First-principles data

Within HSE06+D3(BJ), a Sb substitutional on Se (site 2 of 3) in GeS$_{3}$Se$_{3}$Sn$_{2}$ [P3m1, trigonal] (1-in-12 replacement) is found to have a theoretical energy gap between occupied and unoccupied states of 0.000 eV.